PET-OMat-S (machine-learned potential) run on Mg2Cu3P (space group P6_3/mmc, no. 194) finished: lowest zone-centre optic mode frequency (negative when imaginary) = 85.05 cm-1
r2SCAN run on InAl5As6 (space group R3, no. 146), V_As^{×} defect (site 1 of 4), 24-atom cell, from the pure elements finished: ΔE_f = 4.86 eV
HSE06 run on HPb2PF10 (space group P-1, no. 2), O_F defect (site 3 of 5), 10% O finished: computed largest energy gap near the Fermi level = 3.596 eV, computed ε(lowest unoccupied) − ε(highest occupied) = 0.000 eV
r2SCAN run on Sc5Ti3N8 (space group R-3m) finished: DOS within ~0.4 eV of E_F = 0.263 states/eV per atom
r2SCAN+D3(BJ)-ATM run on SnZrBr6 (space group R-3, no. 148) finished: m_e* = 0.57 m_e
r2SCAN run on Zr4NiSn (space group P4/mcc), Sb substituting for Sn, 1 in 4 finished: DOS within ~0.4 eV of E_F = 1.052 states/eV per atom
r2SCAN run on trirutile ZnTa2O6, Cr_Zn defect, 1 in 4 finished: substitutional energy = -0.46 eV
r2SCAN run on Rb3KAg2Sb2 (space group Pm), Te substituting for Sb (site 2 of 2), 1 in 8 (remark: doubtful) finished: substitutional energy = -0.14 eV
optB88-vdW run on SnGe5Si8 (space group R3m, no. 160) finished: DOS within ~0.4 eV of E_F = 0.090 states/eV per atom
PBEsol run on Pt2NiCuAl6 (space group Cm, no. 8) finished: DOS within ~0.4 eV of E_F = 0.209 states/eV per atom
DD-PBE0 run on Fr2NaTlCl6 (space group Fm-3m, no. 225) finished: computed ε(lowest unoccupied) − ε(highest occupied) = 4.511 eV
r2SCAN run on SrYAl4 (space group F-43m, no. 216), Sr_i^{×} defect, 24-atom cell, from the pure elements finished: ΔE_f = 5.61 eV
r2SCAN+rVV10 run on Zr4Co3RuSi4 (space group P-1, no. 2) finished: formation enthalpy = -0.82 eV/atom
MACE-MPA-0 (machine-learned potential) run on Ca2LaNi (space group P4mm) finished: C44 = 9.52 GPa, ν (Hill average) = 0.289, longitudinal wave speed c_L in a polycrystal = 3.376 km/s, aggregate shear-wave velocity V_S = 1.838 km/s, Debye temperature from elastic constants = 193.3 K
PBEsol run on Li5NBr2 (space group Immm, no. 71), N_Br^{×} defect, 40-atom cell, from the pure elements finished: ΔE_f = 6.04 eV
LDA run on ScBi3S6 (space group P21/m), neutral Bi-on-Sc antisite, 40-atom cell, from the pure elements (remark: doubtful: it includes the strain energy of another functional's geometry) finished: ΔE_f = 3.48 eV
N12 run on Ti3AgCu4 (space group Pmm2, no. 25), V_Ag^{×} defect, 32-atom cell finished: DOS within ~0.4 eV of E_F = 0.935 states/eV per atom
r2SCAN run on CsRb3F8 (space group Immm, no. 71) finished: polycrystalline shear modulus in the Voigt-Reuss-Hill approximation = 12.52 GPa, E_Hill = 31.75 GPa, E_mix (ref. CsF2 and RbF2, both I4/mmm) = 4.926 meV atom⁻¹, ν (Hill average) = 0.268, longitudinal wave speed c_L in a polycrystal = 3.193 km/s, aggregate shear-wave velocity V_S = 1.798 km/s
OFR2 run on Ag2AuVS4 (space group I-42m, no. 121) (remark: doubtful: it includes the strain energy of another functional's geometry) finished: formation enthalpy = -0.37 eV/atom
HSE06 run on Cs2AgCl7 (space group I4/mmm, no. 139), (010) facet, 3.8 Å film finished: computed minimum direct band gap = 1.555 eV
HSE06 run on SrNiSi2 (space group R-3m, no. 166) (remark: doubtful: it includes the strain energy of another functional's geometry) finished: formation enthalpy = -0.56 eV/atom
r2SCAN+D3(BJ)-ATM run on MgZn7SeTe7 (space group Pmm2) finished: volume = 28.0 Å³/atom
mBEEF run on B2 RuAl (space group Pm-3m), In substituting for Ru, 1 in 16 finished: DOS within ~0.4 eV of E_F = 0.600 states/eV per atom
HSE06 run on Sc2Ta3C4 (space group C2/m, no. 12), (001) facet, 13.7 Å film finished: DOS within ~0.2 eV of E_F = 0.247 states/eV per atom